Calculated properties

## 4H-SiC (space group P63mc), Si on C's site next to interstitial N, 4H polytype, charge +1, C1 symmetry, local vibrational mode: the highest of 5
PBEsol at r2SCAN's lattice results
ω_harm: 1063 1/cm

## Ru(0001), with a quarter layer of O in hcp hollows (2×2), band of the symmetric Ti-O stretch of O bonded to three Ru and Ti (mixed with the Ru-O stretch of O bonded to three Ru and Ti; one mode per cell) at the reacting site after the step TiCl4 → TiCl3* + Cl*, 1.0 nm² cell
GGA-PBEsol results
remark: such values missed their lab check in r2SCAN+rVV10; the product may have lower forms
harmonic vibrational wavenumber ν̃: 596 1/cm